Computed values

Q: What does DFT-HSE06 give for FeNi2Ge in No. 225?
A: The theoretical band gap is 0.0 eV.

Q: What does optB88-vdW give for Pd4CuGaAs in No. 123 (remark: doubtful)?
A: The density of states within about 0.2 eV of the Fermi level is 0.491 states/eV per atom.

Q: What does SCAN+rVV10 give for Nb3W5 in No. 123?
A: The volume is 16 Å³/atom.

Q: What does DFT-PBEsol give for LiCu2Rh3S6 in R-3?
A: The bulk modulus is 117 GPa.